Simulation summary

## orthorhombic Pt$_3$Ni$_4$ (No. 71)
r2SCAN results
formation enthalpy: -0.11 eV per atom